First-principles data

The (010) surface of InAlTe3 [Cc] (12.9 Å film) was studied in HSE, where its theoretical band gap equals 1.4 eV.